Calculated properties

ωB97X-D3(BJ) gives the ZrF₄ + SiH₂Cl₂ → Zr(SiHCl₂)F₃ + HF silylation transition state in the gas phase (singlet-state reaction) a H-F distance (forming bond) of 1.05 Å and a forming-bond H-F Mayer BO of 0.61.
harmonic transition-state theory on RPBE//rev-vdW-DF2 gives the HCHO* → CH₂* + O* step on Al-terminated D0₂₃-ZrAl₃(110) a log₁₀ of the forward rate constant k_f (s⁻¹) at 200 °C of 3.7, a log₁₀ of the forward rate constant k_f (s⁻¹) at 300 °C of 5.3, a log₁₀ of the forward rate constant k_f (s⁻¹) at 400 °C of 6.4, a log₁₀(k_−1/s⁻¹), reverse step, per site with θ = 1 for each reacting adsorbate, T = 300 °C of -10.0 and a log₁₀ of the surface reaction probability per collision from the gas phase at 300 °C of -0.4.
r2SCAN meta-GGA gives an In atom (bonded to 6 O; 3.07 Å from the defect) at interstitial H (charge -1; as H on metal; nearest metals Ga at 1.6 Å, In at 2.6 Å, Ga at 2.7 Å, Zn at 2.7 Å and Ga at 2.8 Å) in amorphous In-Ga-Zn oxide (In:Ga:Zn = 2:1:1) (remark: such values missed their lab check, which had only other elements; a learned potential made the glass; usually not the lowest form at this charge) a ¹¹⁵In C_Q of 96 MHz and an EFG tensor asymmetry of 0.86.
B2GP-PLYP-D3(BJ)//ωB97X-D3(BJ) gives the gas-phase dissociation SbH2(NHtBu) → SbH2 + NHtBu (remark: not checked against measurements) a bond cleavage energy at 0 K of 2.35 eV.
RPBE//r²SCAN+rVV10 gives the reaction Hf* + 4 F* + 4 SiH4(g) → HfH4(g) + 4 SiH3F(g) at the added Hf atom (originally bonded to 6 F) on HfF4(100) with one added HfF4 unit (1.52 nm² cell) (remark: r2SCAN+rVV10 missed its lab check on which materials etch) an overall reaction energy per removed atom of 4.92 eV.
r²SCAN+rVV10 gives the etch step *InF + HF(g) → *InF-F + H (on 1 As) (HF splitting its H-F bond; once the site has reacted with 1 HF) on clean (110) facet of In₀.₅Ga₀.₅As (A_cell = 1.46 nm²) (remark: the alloy is an ordered stand-in; the saddle covers only a later part of the step; charges from the smooth valence density) a Bader charge of the reacting In atom at the transition state of 1.04 e, a Bader charge of the reacting As atom at the transition state of -0.62 e, a Bader charge of the reacting F atom at the transition state of -0.75 e and a Bader charge of the reacting H atom at the transition state of 0.27 e.
HSE06-D3(BJ)//r²SCAN+rVV10 gives the etch step *Al + *NH2 + HCl(g) → *Al-Cl + NH3(g) (HCl turning NH2 into NH3; once the site has reacted with 1 HCl) on AlN(10-10) facet whose top Al atoms each carry one NH₂ and whose top N atoms each carry one H (A_cell = 0.93 nm²) (remark: not checked against measurements; other bonds change too) a reaction energy from separated reactants to separated products at the most favorable site found of -0.10 eV.
LAK on r²SCAN geometries gives an O atom (bonded to 1 In and 3 Zn; 2.63 Å from the defect) at interstitial H (charge +1; as a hydroxyl; nearest metals Zn at 2.4 Å, Zn at 2.5 Å, Zn at 2.6 Å, Zn at 2.7 Å and In at 2.7 Å) in indium zinc oxide (amorphous, 1 In per 2 Zn) (remark: such values missed their lab check; a learned potential made the glass) an electric quadrupole coupling constant C_Q of the O-17 nucleus of 4.78 MHz.